Calculated properties

PBEsol gives a (001) slab of monoclinic NiCu6 in C2/m, monoclinic (7.5 Å thick layer) a surface energy of 1.95 J/m². HISS gives the (11-20) surface of Hf2Ti2C3N in R-3m (7.9 Å film) (remark: doubtful: it includes the strain energy of another functional's geometry) a surface energy of 3.61 J/m².